{"compound": "CsTlCu2Cl4", "space_group": "I222", "system": "(100) surface, 7.4 Å film", "method": "DFT (r2SCAN)", "surface energy σ [J m-2]": 0.1}
{"compound": "monoclinic V₂Se₃", "space_group": "C2/m", "system": "two-dimensional crystal, 2 layers", "method": "SOGGA", "remark": "doubtful: the average over energy may be far from the value at the Fermi level itself, and can even change the other way", "density of states N(E) averaged over approximately EF ± 0.2 eV [states/eV per atom]": 0.434}
{"compound": "Ca2Zn4AlGe3", "space_group": "P-4m2", "system": "Cd substituting for Zn (site 3 of 3), 1 in 16", "method": "DFT (r2SCAN)", "density of states N(E) averaged over approximately EF ± 0.4 eV [states/eV per atom]": 0.178}
{"compound": "(110) monoclinic CuIrS₂ surface", "space_group": "P2₁/m", "system": "12.2 Å film", "method": "HSE12", "calculated minimum direct band gap [eV]": 2.147}